With DFT (PBEsol), we obtain for Be8Se7O (space group P3m1, No. 156) a static εr of 8.9.
Calculations on Sc2NbSi2 (space group P4/mbm, No. 127) with SevenNet-l3i5 (machine-learned potential) yield a GH of 59.57 GPa, an E_VRH of 154.2 GPa, a C11 of 224.0 GPa, a C12 of 107.1 GPa, a C13 of 85.72 GPa and a C33 of 149.8 GPa.
Calculations on BaRh6Si4 (space group P-6m2) with r2SCAN meta-GGA yield a volume of 15.1 Å3/atom.
With HISS+SOC, we obtain for Al4N2PSb (space group Cm) a theoretical band gap Eg of 0.00 eV.
Calculations on ReMoB2 (space group Amm2, No. 38) with HSEsol yield a volume of 9.9 Å3/atom.
With DFT (PBEsol), we obtain for TiPt5P (space group P4/mmm, No. 123) (shear strain of +0.75% between the [110] and [001] directions) a lowest zone-centre optic mode frequency (negative when imaginary) of 72.30 cm^-1.
With r2SCAN meta-GGA, we obtain for MgCu2GeTe4 (space group I-42m, No. 121) (pressurized to 4 GPa) a volume of 26.6 Å3/atom.
With r2SCAN+D3(BJ), we obtain for WMo3Se8 (space group P-6m2) (+1.5% uniaxial strain along [11-20], other dimensions held) a lowest zone-centre optic mode frequency (negative when imaginary) of 16.04 cm^-1.
With HSE06 hybrid DFT, we obtain for Fe6AlGaGe4 (space group Immm) a formation energy of -0.02 eV atom⁻¹.
With PET-OMat-S (machine-learned potential), we obtain for AuAs (space group P21/m, No. 11) a formation energy of 0.12 eV atom⁻¹.
Calculations on ordered BaMgSe0.5S1.5 (space group Pmm2, No. 25) (+1% [001] uniaxial strain) with PET-OMat-S+D3(BJ) (machine-learned potential) yield a strain energy Es of 0.679 meV atom⁻¹ and a uniaxial normal stress (compression negative) of 0.821 GPa.
Calculations on TiIr4Al3 (space group I4/mmm, No. 139) with DFT (PBEsol) yield a density of 13.54 g/cc, a mean distance to the closest neighbouring atom of 2.608 angstrom, a cell parameter a of 4.120 angstrom, a unit-cell parameter c of 12.96 angstrom and a ⟨dNN⟩ (Ir site, 12-fold coordination) of 2.719 angstrom.
Calculations on LiBaScSb2 (space group I-4m2, No. 119) with MACE-MPA-0 (machine-learned potential) yield a lowest zone-centre optic mode frequency (negative when imaginary) of 48.27 cm^-1.
Calculations on ReFeCo (space group P3m1) with DFT (PBEsol) yield a density of 13.76 g/cc, a mean distance to the closest neighbouring atom of 2.493 angstrom, a cell parameter a of 2.607 angstrom, a unit-cell parameter c of 6.173 angstrom and a ⟨dNN⟩ (Co site, 12-fold coordination) of 2.563 angstrom.
Calculations on Sn5MgS4Te2 (space group P3m1) (on the lattice of Cd5MgS4Te2) with DFT (PBEsol) yield a lowest zone-centre optic mode frequency (negative when imaginary) of -26.29 cm^-1.
Calculations on YNi2SiP (space group I4mm, No. 107) with TM yield a volume of 14.1 Å3/atom.